Calculated properties

Q: What does r2SCAN+rVV10//rev-vdW-DF2 give for Ni(cyclo[CCHCHCHCH]) adsorbed on Ni/Si-terminated NiSi(111) (remark: the same calculation in rev-vdW-DF2 missed its lab check)?
A: The formation energy w.r.t. Ni(s) + CH4(g) + H2(g) is 5.05 eV.

Q: What does r2SCAN+rVV10 give for the band of the bend of OH bonded to Si (mixed with the motion of the slab's own bonds; Si-O stretch of OH bonded to Si; the higher in wavenumber of 2 such; 5 modes per cell) at the reacting site before the step O-H* + MoOCl4 → O-MoOCl3* + HCl on (101) surface of α-cristobalite SiO2 with 4.9 Q³ silanols/nm² (lateral cell size 1.6 nm²)?
A: The portion of the band attributable to the stated motion is 74 %.

Task: estimate the r2SCAN+rVV10 result for a shorted capacitor of tetragonal (P4mm) PbTiO3 (001) between RuO2-ended SrRuO3(001) electrodes (17 cation planes thick, ending in PbO, at -3% biaxial strain, cubic perovskite SrRuO3 strained to fit the film, abrupt single-domain model, at the interface that the polarization points away from) (remark: not checked against measurements).
Answer: areal number density of film O to electrode Ru contacts 7.1 per nm², minimum O(film)–Ru(electrode) interatomic distance d_min 1.91 Å and mean contact distance between the film's oxygen and the electrode's ruthenium atoms 1.91 Å

Task: estimate the r2SCAN+SOC + Boltzmann transport with a constant mean free path result for YGaI (space group P-3m1) (r2SCAN structure) (remark: not checked against measurements; without dispersion, so weakly bound layers or chains may lie too far apart).
Answer: transverse orbital magnetoresistance Δρ/ρ at Bλ = 100 T nm (averaged over three axes) 1.3 %, transverse orbital magnetoresistance Δρ/ρ at Bλ = 1000 T nm (averaged over three axes) 60 %, ordinary (orbital) longitudinal magnetoresistance averaged over three axes at a field–mean-free-path product of 100 T nm 0.12 % and ordinary (orbital) longitudinal magnetoresistance averaged over three axes at a field–mean-free-path product of 1000 T nm 2.3 %